Calculated properties

Calculations on Ni$_{2}$GeTe$_{5}$ in P3m1, #156 with r²SCAN+rVV10 yield a magnetic moment of 0.00 μB per atom.

Calculations on WNiCu$_{2}$S$_{6}$ in P2/c, #13 with r²SCAN+rVV10 yield a magnetic moment of 0.00 μB per atom.

Calculations on Pd$_{8}$Co$_{5}$S$_{14}$ in C222, #21 with r2SCAN (remark: the magnetic order is undecided) yield a magnetic moment of 0.07 μB per atom.

With r2SCAN, we obtain for Ga2V4S7 in C2/m a magnetic moment of 0.00 μB per atom.

Calculations on Ga$_{7}$B$_{3}$ in Fm-3, #202 with r2SCAN yield a magnetic moment of 0.00 μB per atom.

With r2SCAN, we obtain for Be$_{2}$MgP$_{2}$ in P-3m1, #164 a magnetic moment of 0.00 μB per atom.

Calculations on SrFeO2 in Cmcm with r2SCAN yield a magnetic moment of 0.00 μB per atom.

With r²SCAN+rVV10, we obtain for OsFe$_{2}$MnTaGe in Cmc2$_{1}$, #36 a magnetic moment of 1.38 μB per atom.

With PBEsol, we obtain for VNi$_{2}$Ge in P6$_{3}$/mmc, #194 a magnetic moment of 0.00 μB per atom.

With r2SCAN, we obtain for Pt$_{12}$Fe$_{5}$Sr$_{2}$ in R-3m, #166 a magnetic moment of 1.03 μB per atom.

Calculations on NbAg$_{2}$O$_{3}$ in P2$_{1}$/c, #14 with r2SCAN yield a magnetic moment of 0.00 μB per atom.

With r2SCAN, we obtain for Al$_{3}$Ni$_{2}$Pa in P6/mmm, #191 a magnetic moment of 0.00 μB per atom.